Calculated properties

CdZnSSe [Pmm2, no. 25] by DFT-PBEsol → ΔEf -0.66 eV atom⁻¹